According to r²SCAN+U, Na₄Sc₃VO₈ (R-3m) has an electron occupation of the 3d subshell per scandium atom of 1.2, a normalized first moment of the occupied Sc 3d projected density of states about the VBM of -3.93 eV, an electron occupation of the 3d subshell per vanadium atom of 3.1, a normalized first moment of the occupied V 3d projected density of states about the VBM of -2.13 eV, an electron occupation of the 2p subshell per oxygen atom of 5.1 and a normalized first moment of the occupied O 2p projected density of states about the VBM of -3.44 eV. According to r2SCAN, YHfSbO₆ (P-31c) has an electron occupation of the 4d subshell per yttrium atom of 1.0, a normalized first moment of the occupied Y 4d projected density of states about the VBM of -2.42 eV, an electron occupation of the 5d subshell per hafnium atom of 1.6, a normalized first moment of the occupied Hf 5d projected density of states about the VBM of -2.81 eV, an electron occupation of the 5s subshell per antimony atom of 0.7 and a normalized first moment of the occupied Sb 5s projected density of states about the VBM of -7.24 eV. According to r2SCAN, TlNdMo₂O₈ (P4/nnc) has an electron occupation of the 4d subshell per molybdenum atom of 3.4, a normalized first moment of the occupied Mo 4d projected density of states about the VBM of -3.82 eV, an electron occupation of the 2p subshell per oxygen atom of 4.7 and a normalized first moment of the occupied O 2p projected density of states about the VBM of -2.11 eV. At the r2SCAN level, YInTeO₆ (P312) shows an electron occupation of the 5s subshell per tellurium atom of 0.7, a normalized first moment of the occupied Te 5s projected density of states about the VBM of -8.88 eV, an electron occupation of the 5p subshell per tellurium atom of 1.2, a normalized first moment of the occupied Te 5p projected density of states about the VBM of -4.88 eV, an electron occupation of the 2p subshell per oxygen atom of 5.0 and a normalized first moment of the occupied O 2p projected density of states about the VBM of -2.01 eV. At the r2SCAN level, LaRh₂As₂ (C2/m) shows an electron occupation of the 5d subshell per lanthanum atom of 2.0, a La 5d-band center vs. E_F (occupied states) of -2.95 eV, an electron occupation of the 4f subshell per lanthanum atom of 0.2, a La 4f-band center vs. E_F (occupied states) of -2.04 eV, an electron occupation of the 4d subshell per rhodium atom of 8.3 and a Rh 4d-band center vs. E_F (occupied states) of -2.90 eV. According to r2SCAN, GdYCu₂O₄ (P-3m1) has an electron occupation of the 5d subshell per gadolinium atom of 1.2, a normalized first moment of the occupied Gd 5d projected density of states about the VBM of -3.68 eV, an electron occupation of the 4f subshell per gadolinium atom of 7.1, a normalized first moment of the occupied Gd 4f projected density of states about the VBM of -3.24 eV, an electron occupation of the 4d subshell per yttrium atom of 1.2 and a normalized first moment of the occupied Y 4d projected density of states about the VBM of -3.70 eV. According to r²SCAN+rVV10, FrAmCl₃ (I4/mcm) has an electron occupation of the 6d subshell per americium atom of 1.0, a normalized first moment of the occupied Am 6d projected density of states about the VBM of -5.83 eV, an electron occupation of the 5f subshell per americium atom of 7.0, a normalized first moment of the occupied Am 5f projected density of states about the VBM of -0.31 eV, an electron occupation of the 3p subshell per chlorine atom of 5.5 and a normalized first moment of the occupied Cl 3p projected density of states about the VBM of -5.43 eV. At the r²SCAN+U level, K₃NpO₂F₅ (I4₁/a) shows an electron occupation of the 2p subshell per oxygen atom of 4.3, a normalized first moment of the occupied O 2p projected density of states about the VBM of -2.48 eV, an electron occupation of the 2p subshell per fluorine atom of 5.6 and a normalized first moment of the occupied F 2p projected density of states about the VBM of -2.35 eV. At the r2SCAN level, ordered Mg₀.₇₅Zn₀.₂₅Pt₃ (P4/mmm) shows an electron occupation of the 5d subshell per platinum atom of 9.1, a Pt 5d-band center vs. E_F (occupied states) of -3.34 eV, an electron occupation of the 3d subshell per zinc atom of 10 and a Zn 3d-band center vs. E_F (occupied states) of -7.14 eV. At the r2SCAN level, CaMg14Sn (Amm2) shows an electron occupation of the 5s subshell per tin atom of 1.8, a Sn 5s-band center vs. E_F (occupied states) of -7.35 eV, an electron occupation of the 5p subshell per tin atom of 4.2 and a Sn 5p-band center vs. E_F (occupied states) of -2.56 eV. According to r2SCAN, Ba₂Pt (Fm-3m) has an electron occupation of the 5p subshell per barium atom of 6.0, a Ba 5p-band center vs. E_F (occupied states) of -14.27 eV, an electron occupation of the 5d subshell per platinum atom of 9.5 and a Pt 5d-band center vs. E_F (occupied states) of -2.86 eV. At the r2SCAN level, Cs₂Pb₂Si₂O₇ (P-3m1) shows an electron occupation of the 3p subshell per silicon atom of 0.9, a normalized first moment of the occupied Si 3p projected density of states about the VBM of -3.79 eV, an electron occupation of the 2p subshell per oxygen atom of 5.1 and a normalized first moment of the occupied O 2p projected density of states about the VBM of -2.07 eV. At the r²SCAN+rVV10 level, ordered W₀.₂₅Mo₀.₇₅Te₀.₅Se₀.₅S (P3m1) shows an electron occupation of the 5p subshell per tellurium atom of 4.0, a Te 5p-band center vs. E_F (occupied states) of -3.61 eV, an electron occupation of the 4p subshell per selenium atom of 4.2, a Se 4p-band center vs. E_F (occupied states) of -4.04 eV, an electron occupation of the 3p subshell per sulfur atom of 4.3 and a S 3p-band center vs. E_F (occupied states) of -4.64 eV. According to r²SCAN+rVV10, Ba4AuBi2 (R-3m) has an electron occupation of the 5p subshell per barium atom of 6.0, a Ba 5p-band center vs. E_F (occupied states) of -14.73 eV, an electron occupation of the 5d subshell per gold atom of 9.9, an Au 5d-band center vs. E_F (occupied states) of -4.70 eV, an electron occupation of the 6s subshell per bismuth atom of 1.8 and a Bi 6s-band center vs. E_F (occupied states) of -10.66 eV. According to r2SCAN, SrLaPd₂In₄ (Amm2) has an electron occupation of the 5s subshell per indium atom of 1.2, an In 5s-band center vs. E_F (occupied states) of -5.75 eV, an electron occupation of the 5p subshell per indium atom of 2.2 and an In 5p-band center vs. E_F (occupied states) of -2.56 eV. At the r²SCAN+rVV10 level, Rb2KInBr4 (P2/m) shows an electron occupation of the 4p subshell per rubidium atom of 6.0, a normalized first moment of the occupied Rb 4p projected density of states about the VBM of -10.15 eV, an electron occupation of the 3p subshell per potassium atom of 6.0, a normalized first moment of the occupied K 3p projected density of states about the VBM of -12.84 eV, an electron occupation of the 5s subshell per indium atom of 1.9 and a normalized first moment of the occupied In 5s projected density of states about the VBM of -2.20 eV. According to r2SCAN, Ag₄Au₈Sb (Pmm2) has an electron occupation of the 5p subshell per antimony atom of 3.5 and a Sb 5p-band center vs. E_F (occupied states) of -3.46 eV. At the r2SCAN level, YScGa6 (P4/mmm) shows an electron occupation of the 4d subshell per yttrium atom of 2.5, an Y 4d-band center vs. E_F (occupied states) of -2.78 eV, an electron occupation of the 3d subshell per scandium atom of 2.1, a Sc 3d-band center vs. E_F (occupied states) of -2.20 eV, an electron occupation of the 4s subshell per gallium atom of 1.1 and a Ga 4s-band center vs. E_F (occupied states) of -6.25 eV. According to r2SCAN, Pd2AsSe3 (C2/m) has an electron occupation of the 4p subshell per selenium atom of 4.2 and a Se 4p-band center vs. E_F (occupied states) of -3.63 eV. According to r2SCAN, Sr₂Ni₁₅Cu₂ (R-3m) has an electron occupation of the 3d subshell per nickel atom of 8.9, a Ni 3d-band center vs. E_F (occupied states) of -2.01 eV, an electron occupation of the 3d subshell per copper atom of 9.8 and a Cu 3d-band center vs. E_F (occupied states) of -2.89 eV. According to r²SCAN+U+rVV10, KNaMoBr₆ (P-31c) has an electron occupation of the 3p subshell per potassium atom of 6.0, a normalized first moment of the occupied K 3p projected density of states about the VBM of -12.04 eV, an electron occupation of the 4d subshell per molybdenum atom of 4.5, a normalized first moment of the occupied Mo 4d projected density of states about the VBM of -3.00 eV, an electron occupation of the 4p subshell per bromine atom of 5.4 and a normalized first moment of the occupied Br 4p projected density of states about the VBM of -1.54 eV. At the r²SCAN+U level, Mn3Cr3Sb2O16 (Cm) shows an electron occupation of the 5p subshell per antimony atom of 1.0, a normalized first moment of the occupied Sb 5p projected density of states about the VBM of -5.70 eV, an electron occupation of the 2p subshell per oxygen atom of 4.9 and a normalized first moment of the occupied O 2p projected density of states about the VBM of -3.61 eV. At the r2SCAN level, Hf₃Ag₅ (P4/mmm) shows an electron occupation of the 5d subshell per hafnium atom of 3.1, a Hf 5d-band center vs. E_F (occupied states) of -1.57 eV, an electron occupation of the 4d subshell per silver atom of 9.8 and an Ag 4d-band center vs. E_F (occupied states) of -4.99 eV. According to r²SCAN+rVV10, (H5O2)(BF4) (P21/c) has an electron occupation of the 2p subshell per fluorine atom of 5.5 and a normalized first moment of the occupied F 2p projected density of states about the VBM of -2.45 eV. According to r²SCAN+rVV10, PdTeCl₂ (P-1) has an electron occupation of the 4d subshell per palladium atom of 9.1, a normalized first moment of the occupied Pd 4d projected density of states about the VBM of -2.46 eV, an electron occupation of the 5s subshell per tellurium atom of 1.9, a normalized first moment of the occupied Te 5s projected density of states about the VBM of -10.94 eV, an electron occupation of the 5p subshell per tellurium atom of 3.5 and a normalized first moment of the occupied Te 5p projected density of states about the VBM of -3.46 eV. At the r2SCAN level, LiNdGeO₄ (Pbcn) shows an electron occupation of the 2p subshell per oxygen atom of 5.0 and a normalized first moment of the occupied O 2p projected density of states about the VBM of -1.91 eV. At the r2SCAN level, SrRuAsF (P4/nmm) shows an electron occupation of the 4d subshell per ruthenium atom of 7.5, a Ru 4d-band center vs. E_F (occupied states) of -2.29 eV, an electron occupation of the 4s subshell per arsenic atom of 1.6, an As 4s-band center vs. E_F (occupied states) of -11.61 eV, an electron occupation of the 4p subshell per arsenic atom of 3.7 and an As 4p-band center vs. E_F (occupied states) of -3.81 eV. According to r2SCAN, La₃Zn₄In₂ (C2/m) has an electron occupation of the 5s subshell per indium atom of 1.3, an In 5s-band center vs. E_F (occupied states) of -5.54 eV, an electron occupation of the 5p subshell per indium atom of 2.7 and an In 5p-band center vs. E_F (occupied states) of -1.64 eV. According to r2SCAN, AgAu₅Bi (P4/mmm) has an electron occupation of the 4d subshell per silver atom of 9.9, an Ag 4d-band center vs. E_F (occupied states) of -4.55 eV, an electron occupation of the 5d subshell per gold atom of 9.7, an Au 5d-band center vs. E_F (occupied states) of -4.31 eV, an electron occupation of the 6s subshell per bismuth atom of 1.9 and a Bi 6s-band center vs. E_F (occupied states) of -11.03 eV. At the r2SCAN level, ScNiAs₂ (I4/mmm) shows an electron occupation of the 3d subshell per scandium atom of 1.9, a Sc 3d-band center vs. E_F (occupied states) of -2.63 eV, an electron occupation of the 3d subshell per nickel atom of 8.8, a Ni 3d-band center vs. E_F (occupied states) of -2.46 eV, an electron occupation of the 4s subshell per arsenic atom of 1.7 and an As 4s-band center vs. E_F (occupied states) of -11.51 eV. At the r2SCAN level, Mn₃Sn (Pmmn) shows an electron occupation of the 3d subshell per manganese atom of 5.7, a Mn 3d-band center vs. E_F (occupied states) of -3.27 eV, an electron occupation of the 5s subshell per tin atom of 1.5, a Sn 5s-band center vs. E_F (occupied states) of -8.60 eV, an electron occupation of the 5p subshell per tin atom of 3.6 and a Sn 5p-band center vs. E_F (occupied states) of -3.79 eV. At the r2SCAN level, Ba₂NiZn₄ (I4/mmm) shows an electron occupation of the 5p subshell per barium atom of 6.0, a Ba 5p-band center vs. E_F (occupied states) of -14.22 eV, an electron occupation of the 3d subshell per nickel atom of 9.1, a Ni 3d-band center vs. E_F (occupied states) of -2.06 eV, an electron occupation of the 3d subshell per zinc atom of 10 and a Zn 3d-band center vs. E_F (occupied states) of -7.23 eV.